Computed values

Q: What does r2SCAN with a full core hole give for an O atom (neighbours Ga at 1.88 Å (which has 4 O), Zn at 1.97 Å (4 O), In at 2.06 Å (4 O); 2.78 Å from the defect) at an O vacancy (charge +2; the missing O was bonded to 3 In and 1 Ga; nearest metals Ga at 2.1 Å, In at 2.3 Å, In at 2.4 Å, In at 2.5 Å and Zn at 3.1 Å) in amorphous InGaZnO$_{4}$ (1 eV smearing, energy calibration from the experimental ZnO peak position) (remark: such values missed their lab check; a learned potential made the glass; includes a lasting rearrangement of the glass)?
A: The leading-edge position of the O K-edge XAS at σ$_{abs}$ = 0.25 Mb is 531.83 eV, the intensity-weighted mean energy of the O K-edge absorption (528–548 eV) is 538.59 eV, the energy position of peak 1 of 2 in the O K-edge X-ray absorption near-edge structure is 535.2 eV and the O K-edge absorption peak energy (2nd of 2 peaks) is 537.7 eV.